RuCo2Ni2Si10 (R3m), at 12 GPa by WC => N(E) within ~0.4 eV of E_F 0.251 states/eV per atom
hexagonal B2 N3 Sc1 (P-6m2, hexagonal) by r2SCAN+rVV10 => calculated band gap 0.00 eV
cubic LaCuO3 by vdW-DF-cx (remark: doubtful: it includes the strain energy of another functional's geometry) => formation enthalpy -2.20 eV/atom
1T-HfSe2 (P-3m1) by optPBE-vdW => cell volume per atom 26.3 A^3/atom
cubic As4 Ge1 S8 (F-43m, cubic) by PBEsol => orientationally averaged effective hole mass (harmonic average) 0.628 m0, shear modulus (VRH average) 9.83 GPa, modulus of elasticity (Hill average) 27.50 GPa, elastic constant C11 56.12 GPa, elastic constant C12 40.00 GPa
orthorhombic P1 Rh3 Sr4 (Pmm2, orthorhombic) by PET-OMat-S (machine-learned potential) => lowest zone-center optical phonon frequency (negative if imaginary) 33.81 1/cm
Pb2Zn2Se3Te (C2) by PBEsol => formation enthalpy -0.38 eV/atom
C5H5ClIN (P21/m) by HISS+SOC => calculated min. direct gap 3.224 eV
monoclinic Al3 Ga1 Ge4 Se4 (Pm, monoclinic) by HSE06+D3 => cell volume per atom 24.3 A^3/atom
Ta8Pb (I4/mmm) by HISS => calculated band gap 0.00 eV
monoclinic C6H4N2O (P21/c, monoclinic), at 1 GPa by r2SCAN+D4 (remark: doubtful) => electron effective mass m* 6.08 m0
tetragonal Ca2 Ir1 O4 (I4/mmm, tetragonal) by LDA (remark: without LO-TO splitting) => highest Γ-point phonon frequency 833 1/cm